Calculated properties

optB88-vdW on rev-vdW-DF2 geometries gives an ordered monolayer of the thiol C6H6S (R-SH → RS* + H*, R = phenyl, H* on a surface anion) on clean rutile TiO2(110) slab (remark: this kind of calculation missed its lab check; sensitive to the slab's thickness; at one density or more, not every molecule is bonded to the surface; at one density or more, protons moved, so the layer isn't quite the equation's product) a surface density that minimises the energy per adsorbed molecule (2.61, 3.49 and 5.23 compared) of 2.61 molecules/nm².
harmonic transition-state theory on r2SCAN+rVV10//rev-vdW-DF2 gives decomposition of adsorbed IrO(CH2CHCHCH2) to adsorbed IrO and adsorbed CH2CHCHCH2 on the Ir(100) surface (remark: the same calculation in rev-vdW-DF2 missed its lab check on barriers; the surface itself rearranges; only an estimate, as no saddle converged) a lg(k_fwd/s⁻¹) at 200 °C of 1.6, a lg(k_fwd/s⁻¹) at 300 °C of 3.5, a lg(k_fwd/s⁻¹) at 400 °C of 4.7 and a log10 k_b (s⁻¹ per site, unit coverages) at 300 °C of -6.5.
DFT-PBEsol gives the band of the torsion of OH bonded to Si (one mode per cell) at the reacting site before the step O-H* + O-Ru(EtCp)* → (O)2Ru* + EtCpH (earlier: Ru(EtCp)(dmpd) binds at O-H and loses dmpd as Hdmpd; dmpd = 2,4-dimethylpentadienyl) on amorphous SiO2 with 4.1 OH per nm² (1.5 nm² cell) (remark: not checked against measurements; one small patch, and a learned potential made the glass; rough, from few k-points) an integrated IR absorption intensity per cell, summed over both in-plane polarisations of 120 km/mol.
DFT-r2SCAN gives a Zn atom (with a share of the trapped electrons; neighbours O at 1.94, 1.99 and 2.17 Å; nearest metal Zn at 2.44 Å; 1.83 Å from the defect) at an O vacancy holding one H (charge -1; as H on metal; the missing O was bonded to 4 Zn; nearest metals Zn at 1.8 Å, Zn at 1.8 Å, Zn at 2.0 Å, Zn at 2.1 Å and Zn at 2.9 Å) in amorphous In-Zn oxide (In:Zn = 1:2) (remark: such values missed their lab check; a learned potential made the glass; it may ionize in a larger cell; metals trap two of the electrons, and in HSE06 such forms are almost never as stable as charge +1) a ⁶⁷Zn quadrupolar coupling constant C_Q of -22.5 MHz and a quadrupolar asymmetry of 0.70.
DFT-r2SCAN predicts that an O atom (bonded to 2 In and 2 Ga; 3.16 Å from the defect) at an O vacancy holding two H (charge +2; as one H on metal and a hydroxyl; the missing O was bonded to 3 Ga; nearest metals Ga at 1.8 Å, Ga at 2.3 Å, Ga at 2.7 Å, Ga at 3.0 Å and Ga at 3.0 Å) in amorphous indium gallium oxide with an atomic In:Ga ratio of 1:2 (remark: not checked against measurements; a learned potential made the glass; without the cell's charged background, about 0.2 eV higher per unit of positive charge; with the core hole its sign may differ) has an initial-state oxygen 1s core-electron binding energy minus its mean value in the film without defects of 0.44 eV and an initial-state contribution to the O 1s binding energy shift, referenced to the same atom with no defect present of -0.07 eV.
ωB97M-V//ωB97X-D3(BJ) gives the gas-phase insertion MoHCp(CO)3 + SiF2 → Mo(SiHF2)Cp(CO)3 (remark: this method missed its lab check on transition metals' reaction enthalpies) a molar reaction enthalpy Δ_rH at T = 298 K of -173.5 kJ mol⁻¹, a Gibbs free energy change for the reaction at 100 °C and 1 bar of -104.5 kJ mol⁻¹, a Gibbs free energy change for the reaction at 200 °C and 1 bar of -85.5 kJ mol⁻¹, a Gibbs free energy change for the reaction at 300 °C and 1 bar of -66.5 kJ mol⁻¹ and a Gibbs free energy change for the reaction at 400 °C and 1 bar of -47.6 kJ mol⁻¹.
DFT-r2SCAN gives Hf0.5Zr0.5O2 + 3.12 at.% Zn (cation basis), orthorhombic Pbca, antipolar, with 1.56% of O sites empty to balance the dopant charge (film constrained in plane to the (001) net of the polar phase, biaxially strained by -2%, own lowest-energy orientation, alloy modeled by one Zr16Hf15ZnO63 SQS) (remark: not checked against measurements) a film energy relative to the polar orthorhombic phase (Pca2_1) film of -37.9 meV per formula unit.
PBEsol on HSE06 geometries gives Hf-site Mg complexed with Hf-site Ti (MgHf–TiHf) in monoclinic hafnium dioxide in P2_1/c (charge -1, spin 1/2, about C1 symmetry, nucleus: Hf with 7 O at 2.05 to 2.23 Å, 2.23 Å from the atom with the most spin) (remark: this charge is never the stable one; the isotropic part lacks core polarization) an A_iso(¹⁷⁷Hf) of -14.2 MHz and a ¹⁷⁷Hf dipolar HFC A_dip (A∥ = A_iso + 2A_dip) of -0.28 MHz.
binary-encounter-Bethe (BEB) theory on G0W0 levels//ωB97X-D3(BJ) gives gaseous Sr(O2CH)2 (name: bis(formato)strontium) (remark: not checked against measurements) an electron impact energy at maximum σ_ion of 87 eV.
TASK on r2SCAN+rVV10 geometries gives an orthorhombic (Pca2_1) HfO2(001) ferroelectric capacitor with W-terminated WN(0001) electrodes at zero bias (8 cation monolayers, single-domain state, abrupt contacts to NiAs-type WN strained onto the film, P defined relative to centrosymmetric cubic fluorite) (remark: not checked against measurements; the electrode is strained by up to 6.7%) an electric field in the film perpendicular to the interfaces (positive in the polarisation direction) of 3.2 MV/cm.
DFT-HSE06 gives an O vacancy with 2 of its neighboring O swapped for 2 N, near the a-Al2O3/a-InGaZnO4 interface (2.4 Å from interface 1 on the amorphous InGaZnO4 side) (remark: one site in one model; involves a charge at which two N have bonded as N2 or its anion; the defect moves or rebonds away from this site; this method missed its lab check) a Fermi contact coupling of 14N at the atom carrying the most spin, charge state +5 of 25.6 MHz.
r2SCAN+rVV10//rev-vdW-DF2 gives the reaction SiCl2I* → SiCl2* + I* on Sc/Si-terminated ScSi(010) (axes c < a < b) (remark: not checked against measurements) a ΔE of reaction with adsorbates at infinite separation of -1.27 eV.
r2SCAN+rVV10 predicts that In/P co-substituted anatase TiO2 with 1 In and 1 P on the Ti sublattice per 16 f.u. (most favorable arrangement found, cell and ions relaxed, space group Pm, axes referred to ideal anatase, a ≤ b) (remark: not checked against measurements) has a unit-cell edge length a of 3.716 Å, a lattice constant b of 3.835 Å, a unit-cell dimension c of 9.721 Å and a volume per formula unit of 34.64 Å^3.
r2SCAN+rVV10//rev-vdW-DF2 predicts that the reaction dmap* → CH3N(CH3)CH2C(CH3)O* + H* on Al-terminated NiAl(100) (dmap: 1-dimethylamino-2-propoxide) (remark: not checked against measurements) has a ΔE of reaction with adsorbates at infinite separation of -0.31 eV.
DFT-PBEsol gives Mo at the Ru(0001)/N-terminated wurtzite AlN(000-1) coincidence interface (1 solute per 0.76 nm², 4:3 surface unit cell match, twist angle 30°, AlN strain 0.5% and 0.5%) (remark: the same calculation in r2SCAN missed its lab check; an idealized interface, with no sites tried inside the AlN) a solute-induced change in the work of separation per solute atom in the Rice-Wang model, solute on the Ru side after fracture (negative = embrittling) of 0.44 eV.
r2SCAN on r2SCAN+rVV10 geometries predicts that an m-ZrO2 (-111) slab in vacuum (P21/c, 6 cation layers) (with 2 H2O taken up on each face, doped with 1 Ge for Zr per 44 Å² cell, dopants in the second cation layer) (remark: not checked against measurements; sensitive to the arrangement of H) has an E_vac offset change vs. undoped film (dopant-side face − far face) of 0.01 eV.
r2SCAN ΔSCF on r2SCAN+rVV10 geometries predicts that an O atom (in a molecule with no bond to the surface; bonded to C; accepting an H bond from N, accepting an H bond from O) of intact adsorbed 2,2,6,6-tetramethyl-3,5-heptanedione (enol) on β-Si3N4(0001) (6.0 NH2/nm², 6.0 NH/nm²) (adsorption density 0.67 nm⁻²) (remark: its lab check passed, but had no case like this; less sure, as electrons probably drifted into a level that the hole pulls down) has an O 1s core-level binding energy (CLBE, from the surface's pre-adsorption vacuum level, aligned to one measured peak) of 536.29 eV.
harmonic transition-state theory on RPBE//rev-vdW-DF2 predicts that N2H4* dissociation to 2 NH2* on the Ru(0001) surface covered with 9.8 CO per nm² (in-plane cell area 1.02 nm²) (remark: any barrier to entering the layer is left out) has a log10 of the reactive uptake coefficient at 300 °C, excluding site blocking by the layer of -4.9.
LAK on r2SCAN geometries predicts that an O atom (bonded to 3 Ga; 2.81 Å from the defect) at an O vacancy (charge 0; the missing O was bonded to 2 Ga and 1 Zn; nearest metals Zn at 1.6 Å, Ga at 1.7 Å, Ga at 2.4 Å, Ga at 3.1 Å and Ga at 3.2 Å) in amorphous gallium zinc oxide with an atomic Ga:Zn ratio of 2:1 (remark: such values missed their lab check; a learned potential made the glass) has a NQCC C_Q for ¹⁷O of 5.33 MHz.
HSE06 on r2SCAN geometries predicts that an O atom (bonded to 2 In and 2 Ga; 3.78 Å from the defect) at an O vacancy holding two H (charge 0; as two H on metals; the missing O was bonded to 4 In; nearest metals In at 2.2 Å, In at 2.2 Å, In at 2.3 Å, In at 2.4 Å and Ga at 3.7 Å) in amorphous In-Ga oxide (In:Ga = 2:1) (remark: such values missed their lab check; a learned potential made the glass) has a NQCC C_Q for ¹⁷O of 3.62 MHz.
DFT-HSE06 gives Hf-site Sb (SbHf) in HfZrO4 (HZO) in Pc (total spin moment of 1 μB in the -2 charge state and 0 μB in the -3 charge state, with a metastable structure in the -3 charge state) (remark: one charge is never the lowest (negative U); the same atoms are lower as another defect; the host also self-traps holes; such values missed their lab check) a spectral width of the emission at T = 0 K (h⁺ capture, initial q = -3) of 0.44 eV.
DFT-HSE06 predicts that Zr-site Ge complexed with Zr-site Hf (GeZr–HfZr) in monoclinic zirconium oxide (spin-1/2 center with charge +1 and roughly C1 symmetry) has a net spin magnetization summed over all Ge sites of 0.00 electrons, a net spin magnetization summed over all Hf sites of -0.01 electrons, a net spin magnetization summed over all O sites of 1.04 electrons and a net spin magnetization summed over all Zr sites of -0.02 electrons.
DFT-r2SCAN gives (100) cleavage with Sc replacing Ti atoms at the fracture plane in TiN (titanium mononitride) in Fm-3m (1 Sc per 4 primitive 2D cells (2.79 nm⁻²), neutral cell, cleavage plane between layers 2.12 Å apart, both faces expose Ti and N) an unrelaxed separation energy at an opening displacement of 0.25 Å of 0.449 J/m2, an unrelaxed separation energy at an opening displacement of 0.39 Å of 0.861 J/m2, an unrelaxed separation energy at an opening displacement of 0.45 Å of 1.042 J/m2, an unrelaxed separation energy at an opening displacement of 0.65 Å of 1.607 J/m2, an unrelaxed separation energy at an opening displacement of 0.9 Å of 2.176 J/m2 and an unrelaxed separation energy at an opening displacement of 1.4 Å of 2.821 J/m2.
RPBE on rescaled rev-vdW-DF2 geometries gives subsurface interstitial N under the stepped Rh(211) surface (1.4 N atoms/nm², most stable site up to 2.15 Å deep) (remark: the same calculation in rev-vdW-DF2 missed its lab check on pure metals) a reaction energy ΔE for NH3(g) → absorbed N + 3/2 H2(g) (ΔE < 0 exothermic) of 1.78 eV and an energy relative to adsorbed N of 1.35 eV.
harmonic transition-state theory on rev-vdW-DF2 predicts that the reaction cyclo[CH2CH2CH2CHCH]* → cyclo[CH2CH2CHCHCH]* + H* on Si/Ti-terminated C54-TiSi2(131) (axes a < b < c) (remark: this method missed its lab check on barriers) has a lg(k_fwd/s⁻¹) at 200 °C of 8.6, a lg(k_fwd/s⁻¹) at 300 °C of 9.4, a lg(k_fwd/s⁻¹) at 400 °C of 10.0, a log10 k_b (s⁻¹ per site, unit coverages) at 300 °C of 10.5 and a log10 of the reactive sticking coefficient at 300 °C of 0.0.
DFT-HSE06 gives Ga-site B complexed with the Ga vacancy (BGa–VGa) in wurtzite gallium(III) nitride (ground-state configuration in each charge state) (remark: the spin is unsure; not checked against measurements) a formation energy relative to the unstrained crystal at +1.5% hydrostatic volume strain, defect charge 0 of 169 meV, an E_form(ε_biax = +2%) − E_form(ε_biax = 0), (001) plane, q = 0 of 234 meV and a formation enthalpy change of the defect in charge state 0 with uniaxial loading along [100] to +1% strain, preferred orientation of 6 meV.
DFT (LDA) predicts that Hf0.5Zr0.5O2:(Sr,Nb) in the polar Pca2₁ phase, on 6.25% and 12.5% of cation sites respectively (unstressed, one Hf13Zr13Nb4Sr2O64 SQS, uniform polarization inversion, polar → tetragonal → reversed polar) (remark: the same calculation in r2SCAN+rVV10 missed its lab check; probably an upper bound; real films switch at far lower fields) has an intrinsic coercive field from the maximum slope of the switching path, forward of 8.0 MV/cm and an intrinsic switching field from the maximum slope of the energy path, backward of 12.9 MV/cm.
DFT-HSE06 predicts that Pd on Si's site in 4H-SiC in P63mc (4H polytype, charge 0, spin 1, on the hexagonal site of Si, about Cs symmetry, nucleus: C with 4 Si at 1.87 to 1.89 Å, 4.79 Å from the atom with the most spin) (remark: the ground state is unsure) has a carbon-13 contact hyperfine coupling of 6.18 MHz, a dipolar ¹³C hyperfine coupling constant T (A∥ = a_iso + 2T) of 1.24 MHz, a local spin population from Voronoi analysis of 0.022 electrons, a net s-electron spin within the atom's projector augmented-wave sphere of 0.002 electrons and a p-orbital spin population in the atom's PAW sphere of 0.012 electrons.
PBE0-D3(BJ)//ωB97X-D3(BJ) predicts that the gas-phase protolysis SiBr2(NH2)2 + NH3 → SiBr(NH2)3 + HBr has a molar reaction enthalpy Δ_rH at T = 298 K of 30.0 kJ mol⁻¹.
ωB97X-D3(BJ) predicts that the MoH3Cl + H2 → MoH4 + HCl protolysis transition state in the gas phase (reaction path with spin multiplicity 3) has an absolute value of the imaginary frequency of 203 1/cm, a Hirshfeld charge of the first reactant fragment of 0.00 e and a spin density summed over the first reactant's atoms of 1.98.
ωB97M-V//ωB97X-D3(BJ) predicts that the reactant complex of the gas-phase abstraction Ru(cymene)(chd) + CH3 → Ru(cyclo[C(C(CH3)2)CHCHC(CH3)CHCH])(chd) + CH4 (doublet; chd: 1,3-cyclohexadiene, cymene: p-cymene) (remark: not checked against measurements) has a ΔH_298 with respect to the isolated reactants of -6.5 kJ mol⁻¹.
r2SCAN molecular dynamics predicts that one impact of a neutral 50 eV Ar atom on (2×1)-reconstructed silicon (100) surface with one fluorine atom bonded to each dimer atom (polar angle 0°, aim 0.1 Å from highest Si, trajectory clearing F at 1.5 Å above the top by 0.59 Å and Si at the top by 0.10 Å, T_slab = 0 K) (remark: one trajectory, not a mean) has a total kinetic energy of the atoms remaining at the end of the 463 fs trajectory of 10.31 eV, a rise in the system's potential energy when the run ends at 463 fs of 17.80 eV and an E_diss (damping into the surrounding solid, end of the 463 fs run) of 20.70 eV.